crystal; case; functional; result
fifth intermediate in the aqueous cleavage of the B-N bond of B(NH2)2-NHB(NH2)2 (a cluster model of boron nitride) by acid hydrolysis with H3O⁺; "3 further explicit waters, etchant at 1 mol/L, associative path; at this point: adduct"; B3LYP-D4/C-PCM; "interatomic distance r(B-N) for the bond to the departing group 1.622 Å; new B–O bond length 1.427 Å; ∠(new bond, bond to LG) 111 deg"
gas-phase ligand exchange B(CH3)3 + Si(CH3)3(N(CH3)2) → B(CH3)2(N(CH3)2) + Si(CH3)4; -; ωB97X-D3(BJ); "d(B–N) of the new bond in the first product 1.41 Å; MBO of the newly formed B–N bond in product 1 1.37; Hirshfeld charge of B in the first product 0.17 e; new Si–C bond length in the second product 1.88 Å; Mayer's bond order for the new silicon-carbon bond in the second-listed product 1.12; charge on the silicon centre in the second product by Hirshfeld partitioning 0.39 e"